First-principles data

When Mg3ZrN2 (P-3m1) is calculated with r2SCAN, the volume is 15.2 Å³/atom. When actinium oxide iodide (P4/nmm) is calculated with an optimally tuned hybrid (PBE-based, with a spin-orbit correction), the excess of the minimum direct energy gap over E_g as predicted by the optimally tuned hybrid is 0.00 eV. When RbYHgS3 (P21/m) is calculated with r2SCAN+rVV10, the theoretical band gap E_g is 2.02 eV. When magnesium fluosilicate (Fm-3m) is calculated with r2SCAN, the ρ is 2.82 g/cm3, the formation energy with respect to competing phases is 9 meV atom⁻¹ and the E_coh is 5.06 eV per atom. When CsMo4S8 (P-1) is calculated with r2SCAN+rVV10, the transport spin polarization (negative if minority spins dominate) is 0.0 %, the root-mean-square Fermi speed ⟨v_F²⟩^(1/2) is 3.51 10⁵ m/s, the ħω_p (minimum over directions) is 0.17 eV, the ρλ is 90.0 10⁻¹⁶ Ω m², the ρλ along the best axis is 31.5 10⁻¹⁶ Ω m² and the largest intraband plasma frequency is 2.37 eV. When magnesium metaborate (P21/c) is calculated with r2SCAN, the E_form is -2.72 eV per atom. We ran r2SCAN+rVV10 on CuIn4 (P4/mmm) and found that its ρ is 7.46 g/cm3, its E_coh is 2.94 eV per atom and its DOS at the Fermi level is 0.33 per eV per atom. We ran r2SCAN+rVV10 on Na2AlBS4 (C2/c) (remark: without LO-TO splitting) and found that its highest-frequency Γ mode without LO–TO splitting is 685 1/cm. When CaZrO3 (R3c) (temperature: 300) is calculated with Boltzmann equation in r2SCAN, the average lattice thermal conductivity at 300 K (r2SCAN) is 8.7 W m⁻¹ K⁻¹. Measurements on CaZrO3 (Pnma) find a thermal conductivity of 4.6 W/(m K) (commercial dielectric ceramic grade). We ran an optimally tuned hybrid (PBE-based) on K2TlAs5S9 (P1) and found that its tuned fraction of short-range exact exchange is 31.2 % and its Wannier spread Ω of the orbital used for tuning is 2.16 Å². We ran r2SCAN on Hf2MoSi2 (P4/mbm) and found that its ρ is 10.19 g/cm3, its E_coh is 6.35 eV per atom and its DOS at the Fermi level is 0.271 per eV per atom. We ran HSE06 on CaZn2N2 (P-3m1) and found that its volume is 12.3 Å³/atom.